Q: What does DFT-r2SCAN give for B2 InPd (+0.75% uniaxial strain along [111]) (remark: without LO-TO splitting)?
A: The highest phonon wavenumber at q = 0 (without LO–TO splitting) is 142 cm-1.

Q: What does DFT-r2SCAN give for Cd₆SeTe₅ (P4̄m2, no. 115) (remark: without LO-TO splitting)?
A: The highest phonon wavenumber at q = 0 (without LO–TO splitting) is 171 cm-1.

Task: estimate the DFT-HSE06 result for MgCd3S4 (R3m) (-4.5% biaxial strain in the (10-10) plane, other dimensions held) (remark: without LO-TO splitting).
Answer: highest phonon wavenumber at q = 0 (without LO–TO splitting) 410 cm-1

Q: What does DFT (LDA) give for AgCuSn₄ (P4/mmm, no. 123) (remark: without LO-TO splitting)?
A: The highest phonon wavenumber at q = 0 (without LO–TO splitting) is 151 cm-1.

Task: estimate the DFT-r2SCAN result for Ga₂HgS₂Se₂ (C2, no. 5) (+1.5% shear strain between [100] and [010]) (remark: without LO-TO splitting).
Answer: highest phonon wavenumber at q = 0 (without LO–TO splitting) 347 cm-1

Task: estimate the GFN1-xTB (tight binding) result for CV₂ (P3̄m1, no. 164) (+2.4% uniaxial strain along [11-20]) (remark: without LO-TO splitting).
Answer: highest phonon wavenumber at q = 0 (without LO–TO splitting) 432 cm-1

Q: What does PET-OMat-S (machine-learned potential) give for Mo₂N₃Zr (P4/mmm, no. 123) (remark: without LO-TO splitting)?
A: The highest phonon wavenumber at q = 0 (without LO–TO splitting) is 611 cm-1.

Q: What does PET-OMat-S (machine-learned potential) give for HfMgZn (I4mm, no. 107) (remark: without LO-TO splitting)?
A: The highest phonon wavenumber at q = 0 (without LO–TO splitting) is 221 cm-1.

Q: What does DFT-PBEsol give for AuMg₂Sc (P4mm, no. 99) (remark: without LO-TO splitting)?
A: The highest phonon wavenumber at q = 0 (without LO–TO splitting) is 252 cm-1.

Task: estimate the PET-OMat-S (machine-learned potential) result for Ba3Hf2S7 (I4/mmm) (remark: without LO-TO splitting).
Answer: highest phonon wavenumber at q = 0 (without LO–TO splitting) 365 cm-1

Task: estimate the GAM result for Hg₄Se₂Te₃Zn (R3m, no. 160) (-2% biaxial strain in the (11-20) plane) (remark: without LO-TO splitting).
Answer: highest phonon wavenumber at q = 0 (without LO–TO splitting) 164 cm-1

Q: What does PET-OMat-S (machine-learned potential) give for InZr₅ (P6̄2m, no. 189) (remark: without LO-TO splitting)?
A: The highest phonon wavenumber at q = 0 (without LO–TO splitting) is 184 cm-1.

Q: What does DFT-PBEsol give for Na₂S₄SnZr (P2/m, no. 10) (remark: without LO-TO splitting)?
A: The highest phonon wavenumber at q = 0 (without LO–TO splitting) is 295 cm-1.

When unstrained O2PdRh (delafossite, R-3m) is measured, the highest zone-centre phonon is 664 cm⁻¹ (A1g, highest of Raman-active modes only, Raman scattering).
Q: What does DFT-r2SCAN give for delafossite O₂PdRh (-3% uniaxial strain along [11-20]) (remark: without LO-TO splitting)?
A: The highest phonon wavenumber at q = 0 (without LO–TO splitting) is 675 cm-1.

Q: What does r²SCAN+D3(BJ) give for O₅SSc₂Sr₃ (P4/mmm, no. 123) (remark: without LO-TO splitting)?
A: The highest phonon wavenumber at q = 0 (without LO–TO splitting) is 751 cm-1.

Q: What does DFT-PBEsol give for Hf₂PdSi₂ (Immm, no. 71) (at 1.5 GPa) (remark: without LO-TO splitting)?
A: The highest phonon wavenumber at q = 0 (without LO–TO splitting) is 472 cm-1.

Q: What does DFT-PBEsol give for C₅Ti₄W (I4/m, no. 87) (remark: without LO-TO splitting)?
A: The highest phonon wavenumber at q = 0 (without LO–TO splitting) is 688 cm-1.

Q: What does PET-OMat-S (machine-learned potential) give for Pb₆SiSn (P3m1, no. 156) (remark: without LO-TO splitting)?
A: The highest phonon wavenumber at q = 0 (without LO–TO splitting) is 266 cm-1.

Task: estimate the DFT-HSE06 result for BeCdO₂ (Pmn2₁, no. 31) (remark: without LO-TO splitting).
Answer: highest phonon wavenumber at q = 0 (without LO–TO splitting) 845 cm-1

Q: What does DFT-PBEsol give for K3NaMoWO8 (P3m1) (+0.5% uniaxial strain along [11-20]) (remark: without LO-TO splitting)?
A: The highest phonon wavenumber at q = 0 (without LO–TO splitting) is 941 cm-1.

Task: estimate the PET-OMat-S (machine-learned potential) result for BiInSe₂ (R3m, no. 160) (remark: without LO-TO splitting).
Answer: highest phonon wavenumber at q = 0 (without LO–TO splitting) 146 cm-1

Task: estimate the DFT-PBEsol result for Ge₄Si₃Ta (Pm, no. 6) (remark: without LO-TO splitting).
Answer: highest phonon wavenumber at q = 0 (without LO–TO splitting) 438 cm-1

Q: What does DFT-HSE06 give for FeV₅ (Cmmm, no. 65) (remark: without LO-TO splitting)?
A: The highest phonon wavenumber at q = 0 (without LO–TO splitting) is 330 cm-1.

Q: What does DFT-PBEsol give for Ti3In (I4/mmm) (+2% uniaxial strain along [001]) (remark: without LO-TO splitting)?
A: The highest phonon wavenumber at q = 0 (without LO–TO splitting) is 267 cm-1.

Q: What does SevenNet-l3i5 (machine-learned potential) give for Mn₃SiV₂ (R3̄m, no. 166) (remark: without LO-TO splitting)?
A: The highest phonon wavenumber at q = 0 (without LO–TO splitting) is 538 cm-1.

Task: estimate the DFT-r2SCAN result for Au₂HPS₄ (P1, no. 1) (on the lattice of Ag2HPS4) (remark: without LO-TO splitting).
Answer: highest phonon wavenumber at q = 0 (without LO–TO splitting) 2429 cm-1

Task: estimate the DFT-r2SCAN result for ZrAgGa2 (P4/mmm) (remark: without LO-TO splitting).
Answer: highest phonon wavenumber at q = 0 (without LO–TO splitting) 222 cm-1

Q: What does DFT-r2SCAN give for AlB₆N₄P₃ (R3m, no. 160) (-1.5% biaxial strain in the (0001) plane) (remark: without LO-TO splitting)?
A: The highest phonon wavenumber at q = 0 (without LO–TO splitting) is 1145 cm-1.

Task: estimate the SevenNet-0 (machine-learned potential) result for C₂Ge₃Si₃ (Pmm2, no. 25) (at 3 GPa) (remark: doubtful: it relaxed to a cell whose proportions differ from the given one's by over 8%; without LO-TO splitting).
Answer: highest phonon wavenumber at q = 0 (without LO–TO splitting) 714 cm-1

Q: What does DFT-PBEsol give for Ge₂HgPdY (I4̄m2, no. 119) (remark: without LO-TO splitting)?
A: The highest phonon wavenumber at q = 0 (without LO–TO splitting) is 282 cm-1.

Q: What does Stillinger-Weber (force field) give for Hg5Se2Te3 (R3m) (remark: without LO-TO splitting)?
A: The highest phonon wavenumber at q = 0 (without LO–TO splitting) is 206 cm-1.

Task: estimate the SOGGA11 result for AuLi₂NaO (P4/mmm, no. 123) (remark: without LO-TO splitting).
Answer: highest phonon wavenumber at q = 0 (without LO–TO splitting) 603 cm-1